DFT results

We ran r²SCAN+rVV10 on a neutral ruthenium vacancy (site 2 of 3) in Mn3 Ru3 V2 (space group R3m) (cell size N$_{atoms}$ = 32) (remark: doubtful) and found that its DOS within ~0.4 eV of E$_{F}$ is 0.827 states/eV per atom, its DOS spin polarization near E$_{F}$ is 1.30 %, its net magnetic moment of the simulation cell (spin only) is 41.82 Bohr magnetons and its highest spin magnetic moment among all atomic sites is 3.838 Bohr magnetons.
We ran HSE12s on Mo1 Rh11 Ti4 (space group Ama2) (dopants far apart) and found that its DOS within ~0.4 eV of E$_{F}$ is 0.621 states/eV per atom.
When Co5 Pd1 (space group P$\bar{3}$m1) is calculated with LDA, the DOS within ~0.4 eV of E$_{F}$ is 1.094 states/eV per atom, the DOS spin polarization near E$_{F}$ is -42.85 % and the highest spin magnetic moment among all atomic sites is 1.714 Bohr magnetons.
We ran MS-PBEl on Bi8 Pd3 Pt1 (space group R$\bar{3}$) and found that its DOS within ~0.4 eV of E$_{F}$ is 0.453 states/eV per atom.
When a gallium substitutional on copper (site 3 of 3) in Cu5 Pt2 Zn1 (space group Pbam) (1-in-20 replacement) is calculated with vdW-DF2, the DOS within ~0.4 eV of E$_{F}$ is 0.217 states/eV per atom.
When a silver substitutional on aluminum (site 4 of 4) in Al8 Mo3 (space group C2/m) (1-in-24 replacement) is calculated with TM, the DOS within ~0.4 eV of E$_{F}$ is 0.326 states/eV per atom.
When a gold substitutional on palladium (next to 7 Al, 1 Hf and 6 Pd) in Al2 Hf1 Pd3 (space group P$\bar{3}$m1) (1-in-18 replacement) is calculated with r2SCAN, the DOS within ~0.4 eV of E$_{F}$ is 0.430 states/eV per atom.
We ran rev-vdW-DF2 on a neutral Zr vacancy in ZrTaNb2 (space group P4/mmm) (32-atom cell) and found that its DOS within ~0.4 eV of E$_{F}$ is 1.358 states/eV per atom.
We ran HSE06 on an aluminum substitutional on silicon (next to 6 Co, 1 Mo and 6 Si) in Co3 Mo1 Si4 (space group R3) (1-in-16 replacement) and found that its DOS within ~0.4 eV of E$_{F}$ is 0.376 states/eV per atom.
When an yttrium substitutional on scandium (next to 1 C, 1 N and 4 O) in C1 N1 O2 Sc4 (space group I4/mmm) (1-in-16 replacement) is calculated with PBEsol, the DOS within ~0.4 eV of E$_{F}$ is 0.200 states/eV per atom.
When a neutral zinc self-interstitial in Al3 Ca3 Sn2 Zn1 (space group P31m) (cell size N$_{atoms}$ = 27) is calculated with AM05, the DOS within ~0.4 eV of E$_{F}$ is 0.353 states/eV per atom.
When a neutral La vacancy (3-fold site) in La3P2 (space group R-3m) (35-atom cell) is calculated with HSE06, the DOS within ~0.4 eV of E$_{F}$ is 0.658 states/eV per atom.